First-principles data

PBEsol gives the (110) surface of Cu₄HfY (P4/mmm) (film 9.4 angstroms in thickness) a surface energy of 1.37 J/m^2. HISS gives a 2D form of vanadyl trifluoride (VOF₃) (P2₁/c) (1 layer thick) a calculated minimum vertical band gap of 6.443 eV. PBEsol predicts that the (111) surface of IrMn₃ (Pm3̄m) (film 8.2 angstroms in thickness) (remark: doubtful: the cells may be in different spin or electronic states, so their differences needn't come from the stated change) has a maximum site-projected spin moment of 0.870 μ_B. PET-OMat-S (machine-learned potential) predicts that AsHLi₂Sr (Cmcm) has a minimum optical phonon frequency ω_min at the Γ point (imaginary modes negative) of 55.98 cm⁻¹. PET-OMat-S (machine-learned potential) gives the La_{Ca} defect in Ca₂Cu₄Ge₄Y (C2/m) (site fraction 1/6) a ΔE_sub of -0.62 eV. LDA gives the (112̄0) surface of CuMoNi (P6̄m2) (film 6.1 angstroms in thickness) a work function of 5.39 eV. PET-OMat-S (machine-learned potential) gives Co5Ni (P-62m) a bulk modulus K of 154 GPa. rVV10 gives the Sb_{As} defect in AsInS₃ (Pnma) (site fraction 1/8) a ΔE_sub of -0.55 eV. HSE06 gives the (112̄0) surface of AgAlAu₄Mg₂ (R3̄m) (film 9.1 angstroms in thickness) a work function of 4.38 eV. PBEsol gives a neutral O vacancy (next to 1 Al and 3 Ga) in CuGa4AlO8 (F-43m) (28-atom cell, from the pure elements) an energy of formation of 5.63 eV. HSE06 gives the Se_{P} defect (next to 2 Ga and 2 In) in As₃Ga₂In₃P₂ (Cm) (site fraction 1/6) a calculated widest gap in the density of states around EF of 0.783 eV and a calculated highest occupied to lowest unoccupied eigenvalue gap of 0.000 eV. r2SCAN+D3(BJ) gives Hf2Te3SCl4 (Cm) a crystallographic density Dx of 5.614 g/cm3, an average distance from each atom to its closest neighbor of 2.535 Å, a lattice constant a of 6.485 Å, a length of lattice vector b of 12.43 Å, a c of 7.254 Å and a conventional-cell β of 112.5 degrees. BEEF-vdW predicts that Mg substituting for Ag in Ag2CuSbSe4 (I-42m) (1 in 8) has a DOS near EF (about ±0.4 eV) of 0.402 states/eV per atom. LDA predicts that the V_{Sb}⁰ defect in IrSb₂Sc₆ (P31m) (supercell size: 27 atoms) has a DOS near EF (about ±0.4 eV) of 1.206 states/eV per atom. PET-OMat-S (machine-learned potential) gives CdHgS₃Zn (Cc) a V/N of 24.2 Å3/atom. PBEsol gives the (110) surface of B2 GdAl (Pm-3m) (5.1 Å film) a total magnetic moment per atom of 3.67 μB per atom. HSE06 gives the (110) surface of NiRh₈ (I4/mmm) (film 5.6 angstroms in thickness) a work function of 4.88 eV. HSE06 predicts that the B_{Ge} defect (4-fold site) in Ge₄NiPt₃Ti₄ (P4̄m2) (25% B substitution) (remark: doubtful: this method may have relaxed the cell to another structure than the given one) has a calculated widest gap in the density of states around EF of 0.653 eV. HSE06 predicts that the Ta_{Nb} defect in NbTiV₄ (F4̄3m) (site fraction 1/4) has a ΔE_sub of -0.24 eV. PBEsol predicts that CoFe₂ (P3̄m1) has a V/N of 11.0 Å3/atom. PBEsol gives the Rh_{Si} defect in HP3-silicon disulfide (site fraction 1/8) a total spin moment ms of the cell of 0.999 μ_B and a maximum site-projected spin moment of 0.396 μ_B. PBEsol predicts that the Sr_{Ba} defect (14-fold site) in Ba₅Ga₅Sn (P6̄m2) (site fraction 1/15) has a DOS near EF (about ±0.4 eV) of 0.438 states/eV per atom. r2SCAN+D3(BJ) gives the Sb_{Te} defect in ordered ZnSe₀.₇₅Te₀.₂₅ (Pmm2) (site fraction 1/4) a ΔE_sub of 1.65 eV. PBEsol gives the (010) surface of BaInZn (C2/m) (film 10.0 angstroms in thickness) a surface energy of 0.64 J/m^2.